r²SCAN + T-matrix and Boltzmann transport gives interstitial Zn (Zn_i) in 4H-silicon carbide (4H structure, charge state +2, defect density 1e20 cm^-3, orientationally averaged, electron-phonon scattering not included) (remark: this method missed its lab check on dopants that give free carriers; the defect's scattering is probably a little low) a lattice thermal conductivity at 300 K (free paths limited by boundaries to 20 nm) of 23.2 W/(m K), a lattice thermal conductivity at 300 K (free paths limited by boundaries to 100 nm) of 46.7 W/(m K) and a lattice thermal conductivity at 300 K (free paths limited by boundaries to 1000 nm) of 80.9 W/(m K).
r²SCAN + T-matrix and Boltzmann transport predicts that a substitutional Re atom (ReC) in cubic diamond (carbon) (charge state -1, free-carrier scattering neglected) (remark: this method missed its lab check on dopants that give free carriers; rough, as it's largely extrapolated to long waves) has a lattice thermal conductivity at 300 K (1e21 defects/cm³) of 85.4 W/(m K).
PBEsol (partly with r²SCAN force constants) + T-matrix and Boltzmann transport gives a substitutional Si impurity at the In site (SiIn) in zinc-blende indium phosphide (F-43m, cubic) (charge state +1, free-carrier scattering neglected) (remark: the same calculation in r2SCAN missed its lab check on dopants that give free carriers; the defect's scattering is probably a little low) a lattice thermal conductivity at 300 K (1e17 defects/cm³) of 51.0 W/(m K), a lattice thermal conductivity at 300 K (1e18 defects/cm³) of 50.3 W/(m K), a lattice thermal conductivity at 300 K (1e19 defects/cm³) of 44.4 W/(m K), a lattice thermal conductivity at 300 K (1e20 defects/cm³) of 26.2 W/(m K) and a lattice thermal conductivity at 300 K (1e21 defects/cm³) of 11.0 W/(m K).
HSE06 (partly with r²SCAN force constants) + T-matrix and Boltzmann transport predicts that a substitutional H impurity at the N site (HN) in 2H-aluminum nitride (defect charge -1, 1 unpaired spin, H shifted off its lattice site, akin to an interstitial-vacancy complex, no phonon scattering by electrons or holes, 1E20 defects/cc) (remark: the same calculation in r2SCAN missed its lab check on dopants that give free carriers; the defect's scattering is probably a little low; leaves out scattering by the defect's spin or reorientation; the change in the bonds probably reaches beyond the atoms calculated; from a small supercell, whose images affect the defect strongly; rough, as a distortion around the defect is nearly unstable) has a lattice thermal conductivity at 300 K (perpendicular to c) of 104 W/(m K) and a lattice thermal conductivity at 300 K (along c) of 103 W/(m K).
HSE06 (partly with r²SCAN force constants) + T-matrix and Boltzmann transport predicts that a substitutional As impurity at the O site (AsO) in c-indium oxide (As relaxes away from the ideal site, net defect charge +1, phonon scattering by carriers not included) (remark: the same calculation in r2SCAN missed its lab check on dopants that give free carriers; the defect's scattering is probably a little low; rough, as it's largely extrapolated to long waves) has a lattice thermal conductivity at 300 K (1e21 defects/cm³) of 5.21 W/(m K).
PBEsol (partly with r²SCAN force constants) + T-matrix and Boltzmann transport predicts that a substitutional Bi impurity at the Al site in corundum (Al2O3) (with 1 × 10²⁰ cm⁻³ of charge-neutral defects) (remark: the same calculation in r2SCAN missed its lab check; may not be converged in the phonon mesh) has a lattice thermal conductivity at 300 K (perpendicular to c) of 22.8 W/(m K) and a lattice thermal conductivity at 300 K (along c) of 23.3 W/(m K).
PBEsol (partly with r²SCAN force constants) + T-matrix and Boltzmann transport predicts that a substitutional Pt impurity at the Ga site (PtGa) in monoclinic gallium oxide (Ga_oct site, q = +1, 1×10²⁰ defects cm⁻³, without phonon-electron scattering, cell with b < c < a) (remark: the same calculation in r2SCAN missed its lab check on dopants that give free carriers; the defect's scattering is probably a little low) has a lattice thermal conductivity at 300 K (along a) of 11.5 W/(m K), a lattice thermal conductivity at 300 K (along b) of 18.9 W/(m K) and a lattice thermal conductivity at 300 K (perpendicular to a and b) of 15.0 W/(m K).
PBEsol (partly with r²SCAN force constants) + T-matrix and Boltzmann transport gives a substitutional Nb impurity at the Ga site (NbGa) in ZnInGaO4 (indium gallium zinc oxide) (R3m, rhombohedral) (ordered cell, q = +2, no phonon-electron scattering, isotropic average) (remark: the same calculation in r2SCAN missed its lab check on dopants that give free carriers; the defect's scattering is probably a little low; the real, disordered material conducts heat much less well) a lattice thermal conductivity at 300 K (1e17 defects/cm³) of 23.2 W/(m K), a lattice thermal conductivity at 300 K (1e18 defects/cm³) of 23.2 W/(m K), a lattice thermal conductivity at 300 K (1e19 defects/cm³) of 22.9 W/(m K), a lattice thermal conductivity at 300 K (1e20 defects/cm³) of 20.8 W/(m K) and a lattice thermal conductivity at 300 K (1e21 defects/cm³) of 13.8 W/(m K).
PBEsol (partly with r²SCAN force constants) + T-matrix and Boltzmann transport predicts that a substitutional Hf impurity at the Zn site (HfZn) in B4 zinc oxide ([defect] = 1×10²⁰ cm⁻³, q = +2, ignoring scattering from mobile carriers) (remark: the same calculation in r2SCAN missed its lab check on dopants that give free carriers; the defect's scattering is probably a little low; the change in the bonds probably reaches beyond the atoms calculated) has a lattice thermal conductivity at 300 K (perpendicular to c) of 24.8 W/(m K) and a lattice thermal conductivity at 300 K (along c) of 24.6 W/(m K).
HSE06 (partly with r²SCAN force constants) + T-matrix and Boltzmann transport gives interstitial O (O_i) in zinc-blende boron nitride (charge state -2, free-carrier scattering neglected) (remark: the same calculation in r2SCAN missed its lab check on dopants that give free carriers; the defect's scattering is probably a little low) a lattice thermal conductivity at 300 K (1e17 defects/cm³) of 901 W/(m K), a lattice thermal conductivity at 300 K (1e18 defects/cm³) of 870 W/(m K), a lattice thermal conductivity at 300 K (1e19 defects/cm³) of 684 W/(m K), a lattice thermal conductivity at 300 K (1e20 defects/cm³) of 328 W/(m K) and a lattice thermal conductivity at 300 K (1e21 defects/cm³) of 127 W/(m K).
HSE06 (partly with r²SCAN force constants) + T-matrix and Boltzmann transport gives a substitutional Bi atom (BiSi) in diamond cubic silicon (Fd-3m, cubic) ([defect] = 1×10²⁰ cm⁻³, q = +1, ignoring scattering from mobile carriers) (remark: the same calculation in r2SCAN missed its lab check on dopants that give free carriers; from a small supercell, whose images affect the defect strongly) a lattice thermal conductivity at 300 K (free paths limited by boundaries to 20 nm) of 13.8 W/(m K), a lattice thermal conductivity at 300 K (free paths limited by boundaries to 100 nm) of 26.7 W/(m K) and a lattice thermal conductivity at 300 K (free paths limited by boundaries to 1000 nm) of 38.1 W/(m K).
PBEsol (partly with r²SCAN force constants) + T-matrix and Boltzmann transport gives a substitutional P impurity at the Si site (PSi) in β-silicon nitride (P63/m, hexagonal) ([defect] = 1×10²⁰ cm⁻³, q = +1, ignoring scattering from mobile carriers) (remark: the same calculation in r2SCAN missed its lab check on dopants that give free carriers; the defect's scattering is probably a little low; this method makes the pure crystal's conductivity far too high) a lattice thermal conductivity at 300 K (perpendicular to c) of 105 W/(m K) and a lattice thermal conductivity at 300 K (along c) of 240 W/(m K).
HSE06 (partly with r²SCAN force constants) + T-matrix and Boltzmann transport gives Br on O's site in MgO (Fm-3m) (charge +1, no free-carrier scattering) (remark: the same calculation in r2SCAN missed its lab check on dopants that give free carriers; the defect's scattering is probably a little low) a lattice thermal conductivity at 300 K (1e17 defects/cm³) of 54.8 W/(m K), a lattice thermal conductivity at 300 K (1e18 defects/cm³) of 54.5 W/(m K), a lattice thermal conductivity at 300 K (1e19 defects/cm³) of 51.7 W/(m K), a lattice thermal conductivity at 300 K (1e20 defects/cm³) of 38.6 W/(m K) and a lattice thermal conductivity at 300 K (1e21 defects/cm³) of 18.6 W/(m K).
PBEsol (partly with r²SCAN force constants) + T-matrix and Boltzmann transport gives a substitutional Cl impurity at the As site (ClAs) in cubic boron arsenide (charge state 0, 2 unpaired spins, defect concentration 1e20 cm⁻³) (remark: the same calculation in r2SCAN missed its lab check; leaves out scattering by the defect's spin or reorientation; from a small supercell, whose images affect the defect strongly) a lattice thermal conductivity at 300 K (with only the defect's mass change) of 274 W/(m K) and a lattice thermal conductivity at 300 K (with only the defect's force-constant change) of 117 W/(m K).
r²SCAN + T-matrix and Boltzmann transport predicts that interstitial Zn (Zn_i) in wurtzite gallium nitride (q = +2, w/o free-carrier scattering, directional avg.) (remark: this method missed its lab check on dopants that give free carriers; the defect's scattering is probably a little low) has a lattice thermal conductivity at 300 K (1e17 defects/cm³) of 240 W/(m K), a lattice thermal conductivity at 300 K (1e18 defects/cm³) of 234 W/(m K), a lattice thermal conductivity at 300 K (1e19 defects/cm³) of 193 W/(m K), a lattice thermal conductivity at 300 K (1e20 defects/cm³) of 99.2 W/(m K) and a lattice thermal conductivity at 300 K (1e21 defects/cm³) of 37.3 W/(m K).
HSE06 (partly with r²SCAN force constants) + T-matrix and Boltzmann transport gives oxygen vacancies in argutite (germanium dioxide) (q = +2, w/o free-carrier scattering, directional avg.) (remark: the same calculation in r2SCAN missed its lab check on dopants that give free carriers; the defect's scattering is probably a little low; a lower structure may have been missed; this charge state may not be the stable one) a lattice thermal conductivity at 300 K (1e17 defects/cm³) of 52.4 W/(m K), a lattice thermal conductivity at 300 K (1e18 defects/cm³) of 52.3 W/(m K), a lattice thermal conductivity at 300 K (1e19 defects/cm³) of 50.8 W/(m K), a lattice thermal conductivity at 300 K (1e20 defects/cm³) of 41.4 W/(m K) and a lattice thermal conductivity at 300 K (1e21 defects/cm³) of 21.1 W/(m K).